## amorphous In<sub>2</sub>O<sub>3</sub>, In atom (bonded to 5 O at 2.09 to 2.21 Å), melt-quench model no. 7, without defects
HSE06 on r²SCAN geometries results
remark: such values missed their lab check, which had only other elements; a learned potential made the glass
C_Q(¹¹⁵In): 202 MHz

## amorphous In-Ga-Zn oxide (In:Ga:Zn = 2:1:3), In atom (bonded to 4 O at 2.04 to 2.10 Å), defect-free, quenched sample 3
HSE06 on r²SCAN geometries results
remark: such values missed their lab check, which had only other elements; a learned potential made the glass
C_Q(¹¹⁵In): -164 MHz

## In-Ga-Zn oxide (amorphous, 4:2:3 metal atomic ratio), In atom (bonded to 5 O; 2.65 Å from the defect) at an O vacancy holding one H (charge -1; as H on metal; the missing O was bonded to 1 In, 1 Ga and 2 Zn; nearest metals Zn at 1.6 Å, Ga at 1.7 Å, Zn at 2.0 Å, In at 2.6 Å and Zn at 3.2 Å)
HSE06 on r²SCAN geometries results
remark: such values missed their lab check, which had only other elements; a learned potential made the glass; it may ionize in a larger cell; metals trap two of the electrons, and in HSE06 such forms are almost never as stable as charge +1
C_Q(¹¹⁵In): 200 MHz

## amorphous indium zinc oxide with an atomic In:Zn ratio of 2:1, In atom (with a share of the trapped electrons; neighbours O at 2.08, 2.25, 2.36 and 2.49 Å; nearest metal Zn at 2.76 Å; 1.8 Å from the defect) at an O vacancy with one H 4.4 Å away (charge -1; as H on metal; the missing O was bonded to 2 In and 2 Zn; the metals nearest to the vacant site are In at 1.8 Å, In at 2.0 Å, Zn at 2.2 Å, Zn at 3.2 Å and In at 3.5 Å)
DFT (r2SCAN) results
remark: such values missed their lab check, which had only other elements; a learned potential made the glass; the structure isn't a minimum in HSE06; it may ionize in a larger cell; metals trap two of the electrons, and in HSE06 such forms are almost never as stable as charge +1
C_Q(¹¹⁵In): -255 MHz
quadrupolar asymmetry: 0.62

## In-Ga-Zn oxide (amorphous, 4:1:1 metal atomic ratio), In atom (neighbours O at 2.11, 2.13, 2.15, 2.15 and 2.19 Å; H at 1.95 Å; nearest metal In at 2.98 Å; 1.95 Å from the defect) at an O vacancy holding two H (charge +2; as one H on metal and a hydroxyl; the missing O was bonded to 4 In; nearest metals In at 2.1 Å, In at 2.3 Å, In at 2.5 Å, In at 2.6 Å and Ga at 3.3 Å)
LAK on r²SCAN geometries results
remark: such values missed their lab check, which had only other elements; a learned potential made the glass; the sign means little, as η is near 1
C_Q(¹¹⁵In): -102 MHz
quadrupolar asymmetry: 0.99

## amorphous indium zinc oxide with an atomic In:Zn ratio of 5:1, In atom (bonded to 5 O at 2.06 to 2.18 Å), melt-quench model no. 6, without defects
HSE06 on r²SCAN geometries results
remark: such values missed their lab check, which had only other elements; a learned potential made the glass
C_Q(¹¹⁵In): 126 MHz

## amorphous indium gallium oxide with an atomic In:Ga ratio of 3:1, In atom (bonded to 6 O at 2.08 to 2.25 Å), melt-quench model no. 7, without defects
HSE06 on r²SCAN geometries results
remark: such values missed their lab check, which had only other elements; a learned potential made the glass
C_Q(¹¹⁵In): 149 MHz

## In-Ga-Zn oxide (amorphous, 3:2:1 metal atomic ratio), In atom (with a share of the trapped electrons; neighbours O at 2.21, 2.29, 2.35, 2.39 and 2.44 Å; nearest metal In at 3.02 Å; 3.25 Å from the defect) at an O vacancy holding one H (charge -1; as H on metal; the missing O was bonded to 2 In, 1 Ga and 1 Zn; nearest metals Zn at 1.8 Å, Ga at 2.0 Å, In at 2.2 Å, In at 2.6 Å and In at 3.3 Å)
HSE06 on r²SCAN geometries results
remark: such values missed their lab check, which had only other elements; a learned potential made the glass; it may ionize in a larger cell; metals trap two of the electrons, and in HSE06 such forms are almost never as stable as charge +1; includes a lasting rearrangement of the glass
C_Q(¹¹⁵In): -258 MHz
quadrupolar asymmetry: 0.77

## amorphous indium gallium oxide with an atomic In:Ga ratio of 2:1, In atom (bonded to 6 O; 3.49 Å from the defect) at an O vacancy holding one H (charge -1; as H on metal; the missing O was bonded to 4 In; nearest metals In at 2.1 Å, In at 2.2 Å, In at 2.3 Å, In at 2.4 Å and Ga at 2.7 Å)
DFT (r2SCAN) results
remark: such values missed their lab check, which had only other elements; a learned potential made the glass; it may ionize in a larger cell; metals trap two of the electrons, and in HSE06 such forms are almost never as stable as charge +1; the sign means little, as η is near 1
C_Q(¹¹⁵In): -94 MHz
quadrupolar asymmetry: 0.97

## In-Ga-Zn oxide (amorphous, 5:1:3 metal atomic ratio), In atom (with a share of the trapped electrons; neighbours O at 2.18, 2.19, 2.28, 2.31 and 2.52 Å; nearest metal In at 2.91 Å; 1.89 Å from the defect) at an O vacancy with one H 2.5 Å away (charge -1; as H on metal; the missing O was bonded to 2 In, 1 Ga and 1 Zn; the metals nearest to the vacant site are In at 1.8 Å, In at 1.9 Å, In at 2.7 Å, In at 3.3 Å and Ga at 3.6 Å)
DFT (r2SCAN) results
remark: such values missed their lab check, which had only other elements; a learned potential made the glass; it may ionize in a larger cell; metals trap two of the electrons, and in HSE06 such forms are almost never as stable as charge +1; the sign means little, as η is near 1
C_Q(¹¹⁵In): -232 MHz
quadrupolar asymmetry: 0.95

## In-Ga-Zn oxide (amorphous, 2:1:2 metal atomic ratio), In atom (bonded to 6 O; 2.50 Å from the defect) at interstitial H (charge +1; as a hydroxyl; nearest metals In at 2.5 Å, In at 2.5 Å, In at 2.7 Å, Zn at 3.0 Å and In at 3.3 Å)
HSE06 on r²SCAN geometries results
remark: such values missed their lab check, which had only other elements; a learned potential made the glass
C_Q(¹¹⁵In): 266 MHz

## In-Ga-Zn oxide (amorphous, 1:2:1 metal atomic ratio), In atom (bonded to 6 O; to 5 O without the defect; 2.70 Å from the defect) at interstitial H (charge -1; as a hydroxyl; nearest metals In at 2.5 Å, Zn at 2.6 Å, In at 2.7 Å, In at 2.7 Å and Zn at 2.8 Å)
HSE06 on r²SCAN geometries results
remark: such values missed their lab check, which had only other elements; a learned potential made the glass; it may ionize in a larger cell; metals trap two of the electrons, and in HSE06 such forms are almost never as stable as charge +1; includes a lasting rearrangement of the glass
C_Q(¹¹⁵In): 251 MHz

## amorphous indium zinc oxide with an atomic In:Zn ratio of 1:2, In atom (bonded to 5 O; 3.57 Å from the defect) at an O vacancy holding one H (charge -1; as H on metal; the missing O was bonded to 2 In and 2 Zn; nearest metals Zn at 1.9 Å, In at 2.1 Å, Zn at 2.4 Å, In at 2.5 Å and Zn at 2.9 Å)
LAK on r²SCAN geometries results
remark: such values missed their lab check, which had only other elements; a learned potential made the glass; it may ionize in a larger cell; metals trap two of the electrons, and in HSE06 such forms are almost never as stable as charge +1; includes a lasting rearrangement of the glass; the sign means little, as η is near 1
C_Q(¹¹⁵In): 182 MHz

## amorphous indium gallium oxide with an atomic In:Ga ratio of 1:1, In atom (bonded to 5 O; 3.29 Å from the defect) at an O vacancy holding two H (charge +2; as one H on metal and a hydroxyl; the missing O was bonded to 3 Ga; nearest metals Ga at 1.9 Å, Ga at 2.0 Å, Ga at 2.4 Å, In at 3.3 Å and Ga at 3.3 Å)
DFT (r2SCAN) results
remark: such values missed their lab check, which had only other elements; a learned potential made the glass
C_Q(¹¹⁵In): 218 MHz
quadrupolar asymmetry: 0.58

## amorphous indium zinc oxide with an atomic In:Zn ratio of 1:1, In atom (bonded to 5 O at 2.03 to 2.36 Å), melt-quench model no. 5, without defects
DFT (r2SCAN) results
remark: such values missed their lab check, which had only other elements; a learned potential made the glass
C_Q(¹¹⁵In): -331 MHz
quadrupolar asymmetry: 0.34

## amorphous In-Ga-Zn oxide (In:Ga:Zn = 3:1:1), In atom (bonded to 5 O; 3.76 Å from the defect) at an O vacancy (charge +2; the missing O was bonded to 2 In and 1 Ga; nearest metals Ga at 2.1 Å, In at 2.2 Å, In at 2.3 Å, In at 3.2 Å and Zn at 3.3 Å)
HSE06 on r²SCAN geometries results
remark: such values missed their lab check, which had only other elements; a learned potential made the glass; includes a lasting rearrangement of the glass
C_Q(¹¹⁵In): -310 MHz